Simulation summary

Co adatom on a freestanding 2H-WS2 monolayer / r2SCAN+rVV10 (remark: not checked against measurements) / binding energy of the free neutral atom to the sheet (positive if bound): 2.15 eV
Ti interstitial within a freestanding 2H-MoS2 monolayer / r2SCAN+rVV10 (remark: the same atoms are lower as another defect; not checked against measurements) / binding energy of the free neutral atom to the sheet (positive if bound): 1.49 eV